DFT results

3C-SiC in F-43m, Cl on C's site, charge +2, 1 unpaired electron / HSE06 (remark: from a small supercell, whose images affect the defect strongly) / radial distance R of the 4 nearest Si atoms from Cl: 2.29 Å / k_stretch(Cl–Si) for the 4 nearest Si atoms: 2.0 eV/Å²